Simulation summary

Compound, Symmetry, System, Functional, Remark, Result
nickel disilicide, Fm-3m, "vacancy-mediated As diffusion on the Si sublattice, path: the lowest for long-range travel", DFT (PBEsol), not checked against measurements, "Em(ΔV/V0 = -1.5%, hydrostatic strain) 1.354 eV; Em(ΔV/V0 = +1.5%, hydrostatic strain) 1.280 eV; lowest migration barrier over all orientations under -2% biaxial strain in the (001) plane 1.309 eV; lowest migration barrier over all orientations under +2% biaxial strain in the (001) plane 1.321 eV; diffusion barrier for the most favourable orientation under uniaxial [100] loading, strain -1% 1.335 eV; diffusion barrier for the most favourable orientation under uniaxial [100] loading, strain +1% 1.306 eV"
trifluoroacetylacetone (enol) adsorbed on bare Mo(110), -, "coverage 0.89 per nm², intact", r2SCAN+rVV10, -, "shortest O-Mo bond length between adsorbate and surface 2.10 angstrom; shortest C-Mo bond length between adsorbate and surface 2.16 angstrom; largest C-O bond length change, adsorbed minus free molecule 0.162 angstrom; largest C-C bond length change upon adsorption 0.108 angstrom; largest O-H bond length change, adsorbed minus free molecule -0.057 angstrom"
a-HfO2 (6.7 OH/nm²), -, "(cyclopentadienyl)tris(dimethylamido)hafnium adsorbed on a full inhibitor layer of trichloro(propyl)silane (bound by Si(nPr)Cl3 + H* → SiC3H7Cl2* + HCl; 2.5 per nm²), less one molecule per cell,, in-plane cell area 1.19 nm²", HSE06-D3(BJ)//r2SCAN+rVV10, not checked against measurements; one patch of a glass that a learned potential made, E_ads of the molecule (negative = bound) -1.25 eV
"Si28B6P4O75 glass (a borophosphosilicate with Si, B and P in the atomic proportions 14:3:2)", -, "reaction P-O + NH3 → P-NH2 + H-O of one molecule with one P-O bond, attack at P in 4-fold O coordination, leaving O attached to 1 B and 1 P with a bond angle of 110°, at one 1.56 Å bond selected for a low-energy TS", rev-vdW-DF2 on r2SCAN+rVV10 geometries, "barely checked against measurements; the glass is a bond-switching model; other bonds change too; probably about 0.2 eV too low, to judge by coupled cluster on molecules; the highest of 2 saddles; includes a lasting rearrangement of the glass", transition-state energy relative to the gas-phase molecule and pristine glass 0.98 eV
bare Ru(0001), -, "reaction Hf(MeCp)2Me(OMe) → Hf(MeCp)2(OMe)* + Me* (Hf(MeCp)2Me(OMe) = methoxo(methyl)bis(methylcyclopentadienyl)hafnium) at a full inhibitor layer of 3-hexyne (bound by hexyne → C6H9* + ½ H2; 3.2 per nm²), 1.57 nm² cell", r2SCAN+rVV10, not checked against measurements; an unconfirmed saddle, "saddle-point energy relative to the isolated reactants 1.69 eV; transition-state energy relative to the adsorbed state 2.43 eV; shift of the transition-state energy by the inhibitor, inhibited less uninhibited surface, each at its best site 3.40 eV"
gas-phase dissociation WOCl4(NHMe2)⁻ → WOCl3(NHMe2) + Cl⁻, -, -, ωB97M-V//ωB97X-D3(BJ), not checked against measurements, ΔE of dissociation at 0 K 2.12 eV
short-circuited TiC(001)/KNbO3(001)/TiC(001) heterostructure with KNbO3 in the tetragonal P4mm phase, -, "17 cation planes thick, ending in NbO2, rock-salt TiC strained to fit the film, abrupt single-domain model", RPBE on r2SCAN+rVV10 geometries, "not checked against measurements; the electrode is strained by up to 8.1%; sensitive to the k-mesh; carriers spilled into the film in r2SCAN+rVV10, so barriers and fields reflect a pinned band edge, not the interface", out-of-plane electric field in the film (negative when opposite to the polarization) -1.0 MV/cm
a shorted capacitor of polar (Pca21) HfO2 (111) between Pt(111) electrodes, -, "6 cation planes thick, fcc Pt strained to fit the film, abrupt single-domain model, polarization counted from cubic fluorite", r2SCAN+rVV10, not checked against measurements; an electrode reconstructed, fraction of the bulk out-of-plane polarization retained at the center of the film 103 %
N dangling bond (backed by three Ga) with added H near the interface of SiO2 on the polar faces of Al0.25Ga0.75N, -, "depth 1.1 Å in the Al0.25Ga0.75N, N-polar (000-1) face against SiO2, interface 2", HSE06 hybrid DFT, one site in one model; the defect moves or rebonds away from this site; a lower structure may be missing; not checked against measurements, binding energy (positive if bound) relative to interstitial H 4.8 Å into the Al0.25Ga0.75N (Fermi level at the VBM of Al0.25Ga0.75N) 0 eV
cubic boron arsenide, F-43m, "H_{i} center, ground-state structure at each charge state q", r2SCAN meta-GGA, not checked against measurements, "P_min (q = 0), lowest principal value of the elastic dipole tensor Pij (P > 0 for expansion) 2.8 eV; second-largest principal component of the elastic dipole tensor for charge state 0 (positive if the defect expands the lattice) 2.8 eV; highest principal component of the elastic dipole tensor, P_max (charge state 0, positive for expansion of the host) 17.2 eV"
"Cd-doped layered hexagonal ZnO (4.17% of cation sites, layers held flat)", -, "fully relaxed, single Zn46Cd2O48 SQS", DFT (PBEsol), not checked against measurements, energy relative to the wurtzite phase 120.7 meV per formula unit
CH3O(ads) on Al3Sc(111) with Al/Sc termination, -, -, RPBE//rev-vdW-DF2, the same calculation in rev-vdW-DF2 missed its lab check, "ΔE_form with CH4, H2O and H2 gases as the energy reference 0.22 eV"
"(Mg, Ta) co-doped rutile TiO2 with 1 Mg and 2 Ta on Ti sites in 8 formula units", -, "Imm2 symmetry, lowest in energy of the configurations tested, relaxed at zero stress, axes as in ideal rutile (a ≤ b)", r2SCAN+rVV10, "not checked against measurements; functionals disagree on how polar it is; the cell is polar, so this may be a frozen ferroelectric's response; undoped rutile TiO2 comes out much too soft; includes local shifts around the defects", P_ionic from formal oxidation states 5.9 μC/cm²
adsorbate-free Cu(111), -, "reacted GeBr4 (split into Br2Ge (on Cu) and 2 × Br (on Cu)), adsorbed at a surface density of 1.14 × 10¹⁴ per cm²", r2SCAN on r2SCAN+rVV10 geometries, other products may be lower, work function after adsorption 4.81 eV
SiN* → N* + Si* on Al-terminated Al3Ta(110), -, -, rev-vdW-DF2, this method missed its lab check; the top lies below the separated reactants or products, "ETS − EIS, with the adsorbed reactant as initial state 0.86 eV"
amorphous In2O3 (a-In2O3), -, "In atom (bonded to 6 O at 2.07 to 2.34 Å) (the lower in coupling of 2 such), defect-free quenched configuration #1", LAK on r2SCAN geometries, "such values missed their lab check, which had only other elements; a learned potential made the glass", nuclear quadrupole interaction constant C_Q(¹¹⁵In) -140 MHz
H-covered Si(001)-(2×1) whose reaction site has one P atom directly underneath, -, "reaction BH3(g) + H* → BH2* + H2(g) (exchange with a surface group; the two bonds swap partners) at a surface Si atom, in-plane supercell area 2.36 nm²", RPBE//r2SCAN+rVV10, not checked against measurements; a higher saddle may lie on the way; a state may be no true minimum; the saddle covers only a later part of the step, reverse activation barrier measured from the adsorbed final state 0.23 eV
Si–O bond cleavage in Si(OH)F2-OSiH3 (a cluster model of SiO2) by H3PO4 together with H3O⁺ in aqueous solution, -, "associative mechanism, 3 additional explicit waters, preformed etchant complex at 1 mol/L", ωB97M-V/SMD//B3LYP-D4, this method missed its lab check, gas-phase electronic contribution to ΔG‡ at 25 °C -4.6 kJ/mol; continuum solvation contribution to the Gibbs energy of activation at 25 °C -5.1 kJ/mol; zero-point correction to the Gibbs free energy barrier at 25 °C 9.1 kJ/mol; thermal contribution to the activation enthalpy (excluding zero-point energy) at 25 °C -1.4 kJ/mol; entropy term (-TΔS) of the free energy barrier at 25 °C 57.9 kJ/mol
"AlN (wurtzite), Sc content 25% of cation sites", -, "biaxially strained (0%) (0001) film, single Al36Sc12N48 SQS, coherent polarization reversal through the layered hexagonal phase", r2SCAN+rVV10, -, cell volume per cation at the saddle point 20.04 Å³; saddle-point c/a ratio 1.386; calculated band-gap energy (at the transition state) 2.01 eV
"H-terminated Si(100)-(2×1), one H per dimer atom", -, "etch step (*Ge)2(*GeH)SiH + H(g) → (*Ge)2SiH2 + *GeH• (H• breaking the Si-Ge dimer bond, from the Si side; Ge in place of three of the site's Si neighbours), 1.18 nm² slab cell", HSE06-D3(BJ)//r2SCAN+rVV10 with a ωB97M-V cluster correction, not checked against measurements, energy change from the separated reactants to the product -1.49 eV
SiO2 on Si0.5Ge0.5(001) strained to Si, -, model's 26 Si atoms bonded to four O in the amorphous SiO2 in a stack, PBEsol on HSE06 geometries, atoms' shifts narrowly missed their lab check; one small model of the interface; the alloy is an ordered stand-in; the frozen core made Si's shifts 12% too large in test molecules; includes this model's interface dipole, mean initial-state Si 2p binding energy shift relative to the average in the Si0.5Ge0.5 interior 1.50 eV; minimum initial-state ΔBE(Si 2p) vs. mean line in the Si0.5Ge0.5 interior 1.02 eV; max. initial-state Si 2p CLS (vs. Si0.5Ge0.5-interior average) 1.85 eV
reaction CH2NH2* → CH2NH* + H* on Ru/Si-terminated CsCl-type RuSi(110), -, -, RPBE//rev-vdW-DF2, not checked against measurements, ΔE_rxn (species adsorbed separately) 0.46 eV
perovskite SrTiO3 with 2 substitutional Al_Ti and 1 V_O in 8 formula units, -, "lowest arrangement found, stress-free, space group Amm2", r2SCAN+rVV10, not checked against measurements; its symmetry isn't settled, average Sr bond length 2.731 angstrom; minimum bond length around Sr 2.669 angstrom; effective coordination number of Sr 11.4; max. Sr displacement from ideal site 0.03 angstrom; average Ti bond length 1.948 angstrom; minimum bond length around Ti 1.921 angstrom
"surface reaction CH2CHCCH_ads → CH2CHCC_ads + H_ads on IrAl(110), Al/Ir termination", -, -, optB88-vdW//rev-vdW-DF2, the same calculation in rev-vdW-DF2 missed its lab check, "ETS − EIS, with the adsorbed reactant as initial state 1.48 eV; ETS relative to the gas-phase reactant -1.20 eV"